Co1 Ni1 Si4 [Pmmn], (100) face, 7.5 Å film / r2SCAN / work function: 5.10 eV
Hg1 Se2 Zn1 [P3m1], (11-20) face, 4.1 Å film / PBEsol / mean distance to the nearest neighbour: 2.421 Å / distance between the film's outermost nuclei: 2.719 Å / shortest distance between two atoms: 2.370 Å
gamma-MoC / PBEsol / lattice constant a: 2.893 Å / lattice constant c: 2.808 Å; vs experiment: a = 2.901 Å (γ, hexagonal)
ZrNF [F-43m], (110) surface, 7.3 Å film / PBEsol / surface energy: 0.87 J/m²
scheelite-type ZrSiO4, (001) face, 10.6 Å film / HSE06@PBE / ionization energy: 8.67 eV
fluorite CaF2, neutral Ca vacancy, 24-atom cell, Ca-rich / PET-OMat-S+D3(BJ) (machine-learned potential) / formation energy: 13.91 eV
Bi1 Ga1 O3 [R3c] / PBE / lattice constant a: 5.598 Å / lattice constant c: 13.98 Å
Ca3 F8 Zn1 [Pm-3m] / revPBE (remark: doubtful: the cell and its end members may not have kept one structure) / energy of mixing from CaF2 and ZnF2 in the Fm-3m structure: 17.74 meV/atom